First-principles data

compound & symmetry & system & functional & result \\
\hline
Ir & Fm-3m & cleavage fracture on (211) planes, cut between atomic planes 0.78 Å apart & r²SCAN & traction (at a rigid opening of 0.15 Å) 26.0 GPa; traction (at a rigid opening of 0.3 Å) 37.8 GPa; traction (at a rigid opening of 0.45 Å) 41.2 GPa; traction (at a rigid opening of 0.6 Å) 40.0 GPa; traction (at a rigid opening of 0.8 Å) 35.9 GPa; traction (at a rigid opening of 1.05 Å) 30.1 GPa \\
Al & Fm-3m & decohesion at a (111) layer of tungsten atoms substituting for aluminum, 3.63 W per nm² or 1 per 4 primitive cells of the plane, neutral cell, cut between atomic planes 2.30 Å apart & r²SCAN & traction (at a rigid opening of 0.25 Å) 13.4 GPa; traction (at a rigid opening of 0.45 Å) 16.8 GPa; traction (at a rigid opening of 0.51 Å) 16.9 GPa; traction (at a rigid opening of 0.65 Å) 16.2 GPa; traction (at a rigid opening of 0.9 Å) 13.2 GPa; traction (at a rigid opening of 1.4 Å) 7.59 GPa \\
Co & P63/mmc & decohesion at a (0001) layer of germanium atoms substituting for cobalt, 4.78 Ge per nm² or 1 per 4 primitive cells of the plane, neutral cell, cut between atomic planes 1.98 Å apart & PBEsol & traction (at a rigid opening of 0.25 Å) 25.9 GPa; traction (at a rigid opening of 0.45 Å) 31.6 GPa; traction (at a rigid opening of 0.51 Å) 31.9 GPa; traction (at a rigid opening of 0.65 Å) 30.9 GPa; traction (at a rigid opening of 0.9 Å) 25.9 GPa; traction (at a rigid opening of 1.4 Å) 15.0 GPa \\
Si & Fd-3m & decohesion at a (111) layer of zinc atoms substituting for silicon, 1.95 Zn per nm² or 1 per 4 primitive cells of the plane, neutral cell, cut between atomic planes 2.36 Å apart & r²SCAN & traction (at a rigid opening of 0.25 Å) 15.9 GPa; traction (at a rigid opening of 0.45 Å) 19.9 GPa; traction (at a rigid opening of 0.59 Å) 20.4 GPa; traction (at a rigid opening of 0.65 Å) 20.3 GPa; traction (at a rigid opening of 0.9 Å) 18.5 GPa; traction (at a rigid opening of 1.4 Å) 11.9 GPa \\
Rh & Fm-3m & decohesion at a (111) layer of lithium atoms substituting for rhodium, 4.0 Li per nm² or 1 per 4 primitive cells of the plane, neutral cell, cut between atomic planes 2.19 Å apart & r²SCAN & traction (at a rigid opening of 0.25 Å) 26.5 GPa; traction (at a rigid opening of 0.45 Å) 31.7 GPa; traction (at a rigid opening of 0.49 Å) 31.9 GPa; traction (at a rigid opening of 0.65 Å) 30.5 GPa; traction (at a rigid opening of 0.9 Å) 25.6 GPa; traction (at a rigid opening of 1.4 Å) 14.9 GPa \\
Cu & Fm-3m & cleavage through a sheet of Se on Cu sites in the (111) plane, 4.52 Se per nm² or 1 per 4 primitive cells of the plane, neutral cell, cut between atomic planes 2.06 Å apart & r²SCAN & traction (at a rigid opening of 0.25 Å) 12.0 GPa; traction (at a rigid opening of 0.45 Å) 14.2 GPa; traction (at a rigid opening of 0.65 Å) 13.4 GPa; traction (at a rigid opening of 0.9 Å) 11.2 GPa; traction (at a rigid opening of 1.4 Å) 6.45 GPa; traction (at a rigid opening of 2.2 Å) 2.47 GPa \\
LiNbO3 & R3c & cleavage on the (01-12) plane, LiNbO3-type structure, cut between atomic planes 0.98 Å apart, with Li outermost on one side and O on the other & r²SCAN & traction (at a rigid opening of 1.05 Å) 13.3 GPa; traction (at a rigid opening of 1.4 Å) 8.92 GPa; traction (at a rigid opening of 1.9 Å) 4.71 GPa; traction (at a rigid opening of 2.6 Å) 1.78 GPa; traction (at a rigid opening of 3.6 Å) 0.48 GPa \\
Ru & P63/mmc & decohesion at a (0001) layer of titanium atoms substituting for ruthenium, 3.95 Ti per nm² or 1 per 4 primitive cells of the plane, neutral cell, cut between atomic planes 2.13 Å apart & r²SCAN & traction (at a rigid opening of 2.2 Å) 8.01 GPa \\